DFT results

Ga$_2$PdY$_2$(010) slab (#12), 6.4 Å thick layer / BEEF-vdW (remark: doubtful: it includes the strain energy of another functional's geometry) / surface energy 1.33 J/m2
V2In (I4/mmm), (110) surface, 6.7 Å film / r2SCAN / surface energy 1.99 J/m2
CaTl3 (Pm-3m), (111) surface, 11.0 Å film / LDA (remark: doubtful: it includes the strain energy of another functional's geometry) / surface energy 0.58 J/m2
LiMgCl2Br (P21/m), (100) surface, 12.5 Å film / HISS+SOC (remark: doubtful: it includes the strain energy of another functional's geometry) / surface energy 0.21 J/m2
ScTaO$_4$ (scandium orthotantalate) (#31), (100) facet, 5.9 Å thick layer / HSE06 / surface energy 0.54 J/m2
orthorhombic TlCO2H(001) (Pnna), d_slab = 8.7 Å / r2SCAN / surface energy 0.27 J/m2
IrMgRbCl$_6$(11-20) slab (#149), 9.4 Å thick layer / r2SCAN / surface energy 0.42 J/m2
tetragonal barium molybdate(VI), (001) facet, 12.6 Å thick layer / MACE-MPA-0 (machine-learned potential) / surface energy 0.39 J/m2
BiAs$_3$Se$_6$(010) slab (#11), 7.7 Å thick layer / HISS (remark: doubtful: it includes the strain energy of another functional's geometry) / surface energy 0.10 J/m2
double perovskite strontium copper tungstate(100) slab, 10.7 Å thick layer / PET-OMat-S (machine-learned potential) / surface energy 0.89 J/m2
YZr5N6 (C2/m), (010) surface, 9.7 Å film / MS-PBEl (remark: doubtful: it includes the strain energy of another functional's geometry) / surface energy 2.75 J/m2
Pd$_2$AsTe(010) slab (#14), 16.1 Å thick layer / PET-MAD-S 1.6 (machine-learned potential) / surface energy 0.60 J/m2
Mo$_8$WNb$_2$(001) slab (#12), 13.6 Å thick layer / HSE06 (remark: doubtful: it includes the strain energy of another functional's geometry) / surface energy 3.49 J/m2
CaRh2GaGe (I4mm), (100) surface, 10.4 Å film / r2SCAN / surface energy 1.59 J/m2
Ga$_3$FeLa$_3$Ge$_2$(10-10) slab (#189), 12.3 Å thick layer / r²SCAN+rVV10 / surface energy 1.05 J/m2
GaCoRuGe(110) slab (#216), 8.3 Å thick layer / r²SCAN+rVV10 / surface energy 1.50 J/m2